Calculated properties

1. Ba3 Cu2 P4 (C2/m, #12): r²SCAN L* (CIELAB colour) 65, CIE 1976 a* coordinate 0.00, CIELAB b* -2, chroma (C*_ab) 2
2. In1 Mn5 Rh6 (Immm, #71): r²SCAN plasma frequency 3.04 eV, rms band velocity at the Fermi level 2.99 ×10⁵ m/s, product of resistivity and mean free path 17.6 ×10⁻¹⁶ Ω m², minimum plasma frequency 1.94 eV, ħω_p (max) 3.60 eV, ρ_0λ along the best axis 12.6 ×10⁻¹⁶ Ω m²
3. ordered TiGa₁.₅Al₁.₅ (Pmmm, #47): r²SCAN 400–700 nm absorption cross section per volume of a sphere in water in the small-particle limit 12 μm²/μm³, 700–1350 nm absorption cross section per volume of a sphere in water in the small-particle limit 7.4 μm²/μm³
4. F6 Mn1 Pa1 (R3̄, #148): HSE calculated bandgap energy 3.55 eV
5. As1 Hf1 Te1 (Immm, #71): r²SCAN cell volume per atom 22.5 Å^3/atom
6. Na2 Np1 O6 Sr3 (C2/m, #12): r²SCAN shifted to the HSE06 gap static refractive index n(0) 1.81, electronic dielectric constant 3.28, refractive index n (λ = 589 nm) 1.84, birefringence in the long-wavelength limit 0.041, birefringence (λ = 589 nm) 0.047, ν_d 39
7. Eu2 Lu1 Nb1 O6 (P2₁/c, #14): r²SCAN+U spin-wave bandwidth 0.62 meV
8. Hf2AlGe (P21/m): r²SCAN (remark: metallic, and in good metals electrons carry most of the heat) K/μ 1.84, compressional wave velocity 4.74 km/s, speed of sound (transverse waves) 2.66 km/s, Debye-averaged speed of sound 2.96 km/s, characteristic Debye temperature Θ 333 K, minimum phonon thermal conductivity 0.80 W/(m K)
9. Ga4 Mn1 Y1 (Pmma, #51): r²SCAN mean Bader charge on yttrium atoms 1.60 e, mean Bader charge on manganese atoms -0.06 e, mean Bader charge on gallium atoms -0.39 e
10. Al4 Sr3 (Cmcm, #63): r²SCAN smallest aluminum–aluminum separation d_min 2.74 Å, distance between the nearest strontium and aluminum atoms 3.33 Å
11. Ca1 Ga4 Ni4 (P4₂/nmc, #137): r²SCAN DOS at E_F 0.61 per eV per atom
12. C2 Hf2 Ta1 (C2/c, #15): r²SCAN hafnium 5d density of states at the Fermi energy per eV per hafnium atom 0.41, tantalum 5d density of states at the Fermi energy per eV per tantalum atom 0.51, carbon 2p density of states at the Fermi energy per eV per carbon atom 0.091
13. Co1 Rh6 V2 (Fmmm, #69): r²SCAN logarithmic derivative of the magnetic moment with respect to volume 3.75, incompressibility K 247 GPa
14. Ba5ZrN4F2 (Amm2): r²SCAN shear modulus G 20.6 GPa, Young's modulus E 55.3 GPa, Poisson coefficient 0.34, D_calc 5.45 g/cm³, incompressibility K 58.2 GPa, universal anisotropy 0.48
15. Au1 Ga1 Zn6 (P1̄, #2): r²SCAN gold 5d density of states at the Fermi energy per eV per gold atom 0.055, zinc 3d density of states at the Fermi energy per eV per zinc atom 0.007, gallium 4s density of states at the Fermi energy per eV per gallium atom 0.058, gallium 4p density of states at the Fermi energy per eV per gallium atom 0.36
16. As2 La1 Pd2 Y1 (P3̄m1, #164): r²SCAN EFG V_zz (La) 0.10 ×10²¹ V/m², EFG asymmetry parameter η at the La site 0.00, magnitude of e²qQ/h at the La site 0.477 MHz, La NQR frequency ν_NQR (highest line) 0.102 MHz, EFG V_zz (Y) 0.39 ×10²¹ V/m², EFG asymmetry parameter η at the Y site 0.00
17. Ag1 Al9 Sc2 (P4/mmm, #123): r²SCAN real permittivity ε′ at 633 nm -12, imaginary dielectric function ε_2(633 nm) 37
18. Na4BiInO6 (C2): r²SCAN Bi 6s electron count per atom (filled states) 1.0, centre of gravity of the occupied Bi 6s states with respect to the top of the valence band -8.01 eV, Bi 6p electron count per atom (filled states) 1.2, centre of gravity of the occupied Bi 6p states with respect to the top of the valence band -3.24 eV, In 5s electron count per atom (filled states) 0.6, centre of gravity of the occupied In 5s states with respect to the top of the valence band -3.99 eV
19. Cu4 Ge1 La1 P2 (P4/nmm, #129): r²SCAN La 5d electron count per atom (filled states) 2.4, occupied La 5d band centre relative to E_F -3.69 eV, La 4f electron count per atom (filled states) 0.2, occupied La 4f band centre relative to E_F -2.29 eV, Cu 3d electron count per atom (filled states) 9.7, occupied Cu 3d band centre relative to E_F -3.52 eV
20. B1 Na2 Rb1 S3 (Pmmn, #59): r²SCAN+rVV10 Rb 4p electron count per atom (filled states) 6.0, centre of gravity of the occupied Rb 4p states with respect to the top of the valence band -10.83 eV, B 2p electron count per atom (filled states) 2.3, S 3p electron count per atom (filled states) 4.9, centre of gravity of the occupied S 3p states with respect to the top of the valence band -2.11 eV
21. Al5 Sb1 Sr5 (P6̄m2, #187): r²SCAN (remark: metallic, and in good metals electrons carry most of the heat) K/μ 1.58, compressional wave velocity 4.37 km/s, speed of sound (transverse waves) 2.56 km/s, Debye-averaged speed of sound 2.84 km/s, characteristic Debye temperature Θ 275 K, minimum phonon thermal conductivity 0.56 W/(m K)
22. Br8 K2 Sn3 (C2/m, #12): r²SCAN+rVV10 mean Bader basin volume V_Bader of K 22.2 Å^3, mean Bader basin volume V_Bader of Sn 23.6 Å^3, mean Bader basin volume V_Bader of Br 42.0 Å^3
23. Li2 O8 Pd1 S2 (P1̄, #2): r²SCAN electron density-of-states effective mass 20 m_e, N_c at 300 K 2.3e+21 per cm³, spacing of the two lowest CBs 3.74 eV, effective mass of holes 12 m_e, hole DOS effective mass 14 m_e, effective valence band density of states (300 K) 1.4e+21 per cm³
24. TiBi4 (P4/mcc): r²SCAN+rVV10 unscreened Drude plasma energy 3.85 eV, lowest bare plasma energy over all polarisations 3.14 eV, lowest plasmon energy 15.55 eV, negative of the ratio of the real to the imaginary part of the permittivity at 633 nm 0.02, percentage of solar radiation absorbed by an opaque slab 39 %, daylight transmittance of a 10 nm film 18 %